First-principles data

At the HSE06@PBE level, the (11-20) surface of N-phase NaNbO3 (11.0 Å thick film) shows an ionization energy of 7.66 eV. According to PBE+D3(BJ), Te substituting for Br in PdBr2 (C2/c) (12.5% Te) has a mean distance from the doped site to its 2 nearest neighbours of 2.559 Å and a change in volume per atom of -5.863 %. According to DFT-r2SCAN, the H_i[0] defect in BaSrBiCl (#123) (32 atoms per supercell) has a calculated widest gap near the Fermi level of 0.218 eV and a calculated gap between filled and empty levels of 0.000 eV. According to HSEsol, the (0 0 1) surface of rocksalt YbS (#225) (8.5 Å thick film) (remark: 4f levels left out) has a calculated smallest direct gap of 3.036 eV. According to r2SCAN+D4, a sheet of gamma-InSe (R3m) (2 layers) has a hole mass (harmonic mean over directions) of 1.844 m_e. At the DFT (LDA) level, the (100) surface of Zn5S4Te (I-4m2) (3.9 Å film) (remark: doubtful: the cells may differ in a second way, such as a distortion that only some of them made, so their differences needn't come from the stated change) shows an ionization energy of 5.10 eV. At the r2SCAN+D3(BJ)+SOC level, TaWMoP3 (#156) shows a density of states within about 0.4 eV of the Fermi level of 0.400 states/eV per atom. At the DFT-r2SCAN level, the (3 1 1) surface of cubic Mg2Ge (17.3 Å thick film) shows a surface energy of 1.30 J/m². According to PBEsol+D3(BJ), the (0001) surface of ilmenite-type ZnSnO3 (R-3) (4.7 Å film) has an ionization energy of 6.64 eV. At the DFT-r2SCAN level, a sheet of GeCrTe3 (R-3) (2 layers) shows an ionization energy of 5.09 eV. According to DFT-PBE, the Pb_i[0] defect in Pb2SnS2Se (#156) (24-atom supercell, referenced to the pure elements) has a formation energy of 2.76 eV. According to DFT-PBEsol, the (11-20) surface of EuGe2-type CaSi2 (P-3m1) (7.8 Å film) has a work function of 3.87 eV. According to DFT (LDA), the (1 0 0) surface of Sr2CuO2Br2 (#139) (4.0 Å thick film) has a density of states within about 0.2 eV of the Fermi level of 0.194 states/eV per atom. At the DFT (LDA) level, Al10InGaN12 (C2/m) (remark: doubtful: it includes the strain energy of another functional's geometry) shows a formation energy of -1.28 eV per atom. According to DFT-PBE, the Mn_Ti defect in SiTiN2 (#166) (1 of 7 replaced) has a lattice constant a of 2.784 Å, a lattice constant c of 15.54 Å, a mean distance from the doped site to its 6 nearest neighbours of 2.262 Å and a change in volume per atom of 0.213 %. At the DFT-PBEsol level, the (100) surface of monoclinic GaAlO3 (C2/m) (5.9 Å film) shows an ionization energy of 7.22 eV.